Simulation summary

Ta2LaLi2O7 in I4/mmm, r2SCAN structure
functional: r2SCAN + Boltzmann transport with a constant mean free path
remark: this method missed its lab check; the mean Hall coefficient's sign depends on the scattering that is assumed; so anisotropic that a polycrystal's value can lie far from the mean; numerically unsure, as it hardly conducts in one direction
initial slope dρ_H/dB of the ordinary Hall resistivity for B ∥ a at 295 K (negative if electron-like): -4.46 ×10⁻¹⁰ m³/C
initial slope dρ_H/dB of the ordinary Hall resistivity at 295 K for B ∥ c (negative if electron-like): -8.94 ×10⁻¹⁰ m³/C
direction-averaged ordinary low-field Hall coefficient RH at 295 K (negative for electrons): -5.96 ×10⁻¹⁰ m³/C

Ti(OMe)4 adsorbed on bare cubic TaN(100), distorted, coverage 0.65 per nm², intact
functional: r2SCAN+rVV10
remark: the thin slab distorts; the surface is metastable, as it has a lower form
substrate deformation energy E_def,sub: 1.15 eV
adsorbate preparation energy: 3.61 eV
ΔE_int of the deformed adsorbate and slab: -10.07 eV
Ec^nl contribution to E_ads: -1.01 eV

reaction Nb(N(CH3)2)* → Nb(CH3NCH2)* + H* on Si-terminated NbSi2(10-12)
functional: rev-vdW-DF2
remark: the barrier may be too low, as DFT didn't follow the whole path
breaking C-H bond distance at the TS: 1.77 Å
ν‡ (magnitude of the imaginary frequency, fixed slab): 693 cm-1
net Bader charge of the adsorbate at the transition state: 0.52 e
zero-point vibrational energy correction to the forward reaction barrier: -0.17 eV

Br–Ir pair (neutral atoms, isolated), lowest electronic state found, spin-unrestricted
functional: scalar-relativistic r2SCAN
⟨S^2⟩ at 0.35 Å separation: 0.00
⟨S^2⟩ at 0.4 Å separation: 0.00
⟨S^2⟩ at 0.45 Å separation: 0.00
⟨S^2⟩ at 0.5 Å separation: 0.00
⟨S^2⟩ at 0.6 Å separation: 0.00
⟨S^2⟩ at 0.7 Å separation: 0.00

one Mn atom filling a monovacancy 2.1 Å beneath the Mo(110) surface
functional: rev-vdW-DF2
signed vertical distance of Mn above the clean slab's top atoms: -2.17 Å
off-site relaxation distance of manganese: 0.04 Å
nearest-neighbor Mn–Mo distance: 2.66 Å
AIM atomic charge q_Mn: 0.07 e
change in the slab's magnetic moment: 2.1 μB
maximum displacement of the host atoms: 0.08 Å

the intermediate in the aqueous cleavage of the Si-O bond of Si(OH)3-OSi(OH)3 (a cluster model of SiO2) by OH⁻, 1 further explicit water, etchant at 1 mol/L, associative path; at this point: adduct
functional: B3LYP-D4/C-PCM
Si–O_LG distance (LG: leaving group): 1.764 Å

perovskite SrHfO3, (110) film at -2% biaxial strain, space group Pnma, pseudocubic axes a ≤ b, single domain at 0 K and fixed strain
functional: DFT (LDA)
remark: not checked against measurements
large-signal out-of-plane permittivity over ±1 MV/cm: 27.7
electric-field-induced polarisation normal to the film plane at 1 MV/cm: 2.36 μC/cm²
capacitive energy density at 1 MV/cm (E ⊥ film plane): 1.18 J/cm³

regular In-O bond near the a-Al2O3/a-In3GaZn2O8 interface, 1.7 Å into the amorphous In3GaZn2O8 from interface 1, total charge 0, reaction: among the atoms of In-O + HF, a step that breaks In-O, Zn-O, O-Al and O-H and forms Ga-F, In-O, In-O and O-H
functional: DFT-r2SCAN
remark: one path at one site in one model; not checked against measurements
energy of the initial state with respect to the neutral site plus free HF: 0.00 eV
relative energy of the final state (zero: separated neutral site and HF gas molecule): -0.91 eV

Zr substituting for Al at the Σ5 (210)[001] symmetric tilt grain boundary in NiAl with the CsCl structure, substituting for Al 1.9 Å from the boundary plane, one solute atom per 0.73 nm²
functional: DFT-r2SCAN
remark: not checked against measurements
segregation energy relative to a substitutional site in bulk NiAl (negative = favorable segregation): -0.88 eV

gas-phase reaction Al(CH3CH(CH2)CH3)Br2 → AlHBr2 + CH3C(CH2)CH3
functional: transition-state theory on CCSD(T)//PBE0-D3(BJ) with Lindemann falloff
remark: the same calculation in ωB97M-V missed its lab check on main-group rates
log10 of the rate coefficient in s⁻¹ at 300 °C with N2 as bath gas at 100 Pa: 1.1

Mn5Si3-type Zr5Si3, r2SCAN structure
functional: r2SCAN+SOC
average Fermi velocity: 4.14 ×10⁵ m/s

Ga dangling bond back-bonded to three N atoms near the interface of SiO2 on the polar faces of GaN, 0.7 Å into the GaN from interface 1, the Ga face, (0001), of GaN against SiO2, total charge +1, reaction: Ga-H + H on an anion → bare Ga + H2
functional: DFT-r2SCAN
remark: one path at one site in one model; only H's modes are counted, with one too many at the saddle; not checked against measurements
ZPE(TS) − ZPE(initial state), H isotope: -0.093 eV
ZPE(TS) − ZPE(initial state), D isotope: -0.066 eV
change in reverse barrier height due to zero-point energy, H case: -0.016 eV
zero-point energy correction to the reverse barrier for deuterium: -0.011 eV
ZPE correction to the reaction energy (H): -0.077 eV
change in reaction energy due to zero-point energy, deuterated: -0.054 eV

reactant complex of the gas-phase reaction Hf(CH3)2Cp2 + Si(OH)2(OSiH3)2 → Hf(OSi(OH)(OSiH3)2)(CH3)Cp2 + CH4, singlet; second reactant: a molecular model of a geminal silanol; surface modeled: silica
functional: PBE0-D3(BJ)//ωB97X-D3(BJ)
remark: not checked against measurements
H(298 K) − ΣH(free reactants, 298 K): -31.9 kJ/mol

gas-phase reaction ZnH(NEt2) → ZnH2 + EtN=CHMe
functional: ωB97M-V//PBE0-D3(BJ)
remark: not checked against measurements
enthalpy change of the reaction at 298 K: 94.2 kJ/mol
reaction Gibbs free energy at 298 K and 1 bar: 48 kJ/mol
reaction Gibbs free energy at 500 K and 1 bar: 16 kJ/mol
reaction Gibbs free energy at 700 K and 1 bar: -17 kJ/mol

amorphous mixed oxide of indium, gallium and zinc in the atomic proportions 2:2:1, O atom (neighbours Ga at 1.81 Å (which has 4 O), Zn at 1.91 Å (4 O), In at 2.11 Å (6 O)), defect-free, quenched sample 3, 1 eV broadening, energy scale calibrated to ZnO's measured peak
functional: r2SCAN with a full core hole
remark: not checked against measurements; a learned potential made the glass
maximum cross-section σ_max of the 1st of 3 O K-edge absorption peaks: 1.02 Mb
O K-edge XAS peak cross-section (peak 2 of 3): 0.82 Mb
O K-edge absorption cross section at the 3rd of 3 peaks: 0.59 Mb

interstitial O in amorphous In-Ga-Zn oxide (In:Ga:Zn = 3:1:2), at a site where it rests at charge 0 as a peroxide ion, with O bonded to Zn at 2.02 Å, and O bonded to Zn at 1.93 Å, Ga at 1.98 Å, In at 2.39 Å, Fermi level at the conduction band minimum, against ½O2
functional: HISS
remark: a learned potential made the glass; not checked against measurements, and a related check on crystals missed; one site in one model
E_form, charge state 0: 1.36 eV
E_form, charge state -2: -1.17 eV